Calculated properties

We ran r²SCAN molecular dynamics on the recoil ejection of HfF from the surface of amorphous HfO2 with 2 F substituted for each O at 10.0 per nm², from the bare surface (kick along the outward surface normal applied to HfF as a unit, bridging ligands included, 3 Hf-O, 2 Hf-F and 1 F-Hf surface bonds, Hf 3.39 Å beneath the topmost atom, 1.19 nm² supercell, T = 0 K) (remark: not checked against measurements; may be off, as the trajectory didn't conserve energy well; a learned potential made the glass) and found that its outward kinetic energy left to the HfF3O once it has escaped (estimated after a recoil of 18.36 eV) is 0.46 eV.